a ferroelectric o-phase (Pca21) Hf0.5Zr0.5O2 (001) layer between two grounded Al (111) contacts (8 cation planes thick, ordered alloy, fcc Al strained to fit the film, abrupt single-domain model, polarization counted from cubic fluorite) was studied in r2SCAN+rVV10 (remark: this method missed its lab check; the electrode is strained by up to 6.9%; includes any change in the interface's bonding), where its Δφ_Bn on switching P from pointing toward the electrode to pointing away from it equals -0.02 eV, its change in electron Schottky barrier height on polarization reversal, scaled to a thick film (P away from minus toward the electrode) equals -0.02 eV and its screening length λ_eff equals -0.002 Å.
Within RPBE on r2SCAN+rVV10 geometries, a shorted capacitor of polar (Pca21) ZrO2 (111) between Ir(111) electrodes (6 cation planes thick, fcc Ir strained to fit the film, abrupt single-domain model, polarization counted from cubic fluorite) (remark: the same calculation in r2SCAN+rVV10 missed its lab check; includes any change in the interface's bonding) is found to have a Δφ_Bn on switching P from pointing toward the electrode to pointing away from it of -0.18 eV.
a shorted capacitor of wurtzite Al0.67Sc0.33N (0001) on Pt(111) and under Ti-ended TiN(111) (8 cation planes thick, ordered alloy with zigzag chains of the rarer cation, fcc Pt and rock-salt TiN strained to fit the film, abrupt single-domain model, at the top electrode) was studied in PBEsol with a finer k-mesh on r2SCAN+rVV10 geometries (remark: the same calculation in r2SCAN+rVV10 missed its lab check; the top electrode is strained by up to 5.6%; includes any change in the interface's bonding), where its Δφ_Bn on switching P from pointing toward the electrode to pointing away from it equals -0.93 eV.
a shorted capacitor of tetragonal (P4mm) PbZr0.5Ti0.5O3 (001) between SrO-ended SrIrO3(001) electrodes (17 cation planes thick, ending in (Zr,Ti)O2, ordered alloy, cubic perovskite SrIrO3 strained to fit the film, abrupt single-domain model) was studied in LDA on r2SCAN+rVV10 geometries (remark: the same calculation in r2SCAN+rVV10 missed its lab check; sensitive to spin; a band edge is near the Fermi level in r2SCAN+rVV10, so carriers may spill into the film; includes any change in the interface's bonding), where its Δφ_Bn on switching P from pointing toward the electrode to pointing away from it equals 1.92 eV.
Within PBEsol with a finer k-mesh on r2SCAN+rVV10 geometries, a shorted capacitor of tetragonal (P4mm) KNbO3 (001) between Rh-ended RhAl(001) electrodes (17 cation planes thick, ending in NbO2, CsCl-type RhAl strained to fit the film, abrupt single-domain model) (remark: the same calculation in r2SCAN+rVV10 missed its lab check; the electrode is strained by up to 5.6%; sensitive to the k-mesh; carriers spilled into the film in r2SCAN+rVV10, so barriers and fields reflect a pinned band edge, not the interface; includes any change in the interface's bonding) is found to have a Δφ_Bn on switching P from pointing toward the electrode to pointing away from it of 0.41 eV.
a wurtzite-type Al0.67Sc0.33N(0001) capacitor with N-terminated ZrN(111) electrodes at zero bias (8 cation planes thick, ordered alloy with zigzag chains of the rarer cation, rock-salt ZrN strained to fit the film, abrupt single-domain model) was studied in TASK on r2SCAN+rVV10 geometries (remark: the same calculation in r2SCAN+rVV10 missed its lab check; an electrode reconstructed; includes any change in the interface's bonding), where its Δφ_Bn on switching P from pointing toward the electrode to pointing away from it equals 0.86 eV.
a ferroelectric Pca2_1 HfO2(001) film sandwiched between N-terminated ZrN(111) electrodes under short-circuit conditions (8 cation planes thick, rock-salt ZrN strained to fit the film, abrupt single-domain model, polarization counted from cubic fluorite) was studied in PBEsol on r2SCAN+rVV10 geometries (remark: the same calculation in r2SCAN+rVV10 missed its lab check; the electrode is strained by up to 6.9%; an electrode reconstructed; includes any change in the interface's bonding), where its Δφ_Bn on switching P from pointing toward the electrode to pointing away from it equals -1.12 eV.
a ferroelectric o-phase (Pca21) Hf0.5Zr0.5O2 (111) layer between two grounded Ru (0001) contacts (6 cation planes thick, ordered alloy, hcp Ru strained to fit the film, abrupt single-domain model, polarization counted from cubic fluorite, with 1/2 O removed and 1/2 F added for each outermost cation at its top interface, at the bottom electrode) was studied in LDA on r2SCAN+rVV10 geometries (remark: the same calculation in r2SCAN+rVV10 missed its lab check; includes any change in the interface's bonding), where its Δφ_Bn on switching P from pointing toward the electrode to pointing away from it equals -0.24 eV.